{"formula": "KH2SCl", "sg": "Pmma, no. 51", "xc": "derived from G0W0 with the Bethe-Salpeter equation (from r2SCAN)", "calculated optical bandgap mismatch relative to a target of 3.9 eV [eV]": 1.82}
{"formula": "ZnCdK4S4", "sg": "I222, no. 23", "xc": "derived from G0W0 with the Bethe-Salpeter equation (from r2SCAN)", "calculated optical bandgap mismatch relative to a target of 3.9 eV [eV]": 0.01}
{"formula": "BaH(NH2)", "sg": "P21/m", "xc": "derived from G0W0 with the Bethe-Salpeter equation (from r2SCAN)", "calculated optical bandgap mismatch relative to a target of 3.9 eV [eV]": 0.53}
{"formula": "rubidium silanide (RbSiH3)", "sg": "P2_1/m, no. 11", "xc": "derived from G0W0 with the Bethe-Salpeter equation (from r2SCAN)", "calculated optical bandgap mismatch relative to a target of 3.9 eV [eV]": 0.55}